Simulation summary

According to r²SCAN+rVV10, the etch step (*N)2(*NH)Si(OCH3) + HCl(g) → (*N)2(*NH)SiCl + CH3OH(g) (HCl replacing OCH3) on β-Si$_3$N$_4$(0001) with NH$_2$ and NH coverages of 6.0 and 6.0 nm⁻² (simulation cell of 1.50 nm²) (remark: this method missed its lab check on barriers; a higher saddle may lie on the way; a proton is already shared or passed in the adsorbed state; the saddle may be that of another motion) has an activation energy E$_a$ with respect to the adsorbed reactant state of 2.34 eV.
According to ωB97M-V//r²SCAN+rVV10, the reaction GaCl3(g) → GaCl2* + Cl* (dissociative adsorption; GaCl2 goes to the As atom and Cl to the Ga atom) at two bonded surface atoms (bare Ga and bare As) on clean GaAs(111)A-2×2 (1.66 nm² cell) (remark: r2SCAN+rVV10 missed its lab check on barriers) has an energy barrier measured from the adsorbed state of 0.16 eV and a ΔE‡ measured from the infinitely separated reactants of -1.66 eV.
According to RPBE//r²SCAN+rVV10, the reaction O-WF5* + tBuOH → O-WF4(OtBu)* + HF (co-reactant's ligand exchange; following O-H* + WF6 → O-WF5* + HF; the grafted W is bonded to one O of the surface) on α-cristobalite SiO$_2$(101) at a hydroxyl coverage of 4.9 nm⁻² (one OH per silanol Si) (in-plane supercell area of 1.63 nm²) (remark: r2SCAN+rVV10 missed its lab check on barriers; a higher saddle may lie on the way) has a reaction barrier with respect to the adsorbed initial state of 1.56 eV, an energy of the activated complex with the isolated reactants taken as zero of 1.33 eV and a reverse barrier height measured from the adsorbed product state of 0.98 eV.
At the HSE06-D3(BJ)//r²SCAN+rVV10 with a ωB97M-V cluster correction level, the etch step (*Ge)(*GeH)2Ge• + CH3Cl(g) → (*Ge)(*GeH)2GeCl + CH3(g) (the dangling bond taking Cl from CH3Cl) on Ge(110) surface with each topmost Ge atom bonded to one H atom (simulation cell of 1.36 nm²) (remark: r2SCAN+rVV10 missed its lab check on barriers; semilocal DFT tends to lower or remove radicals' barriers) shows an activation energy E$_a$ with respect to the adsorbed reactant state of 0.76 eV, a transition-state energy minus the sum of the isolated reactant energies of 0.53 eV, an activation energy of the reverse reaction starting from the adsorbed products of 0.72 eV and an overall energy barrier (largest increase from any state to a subsequent one, including desorption) of 0.76 eV.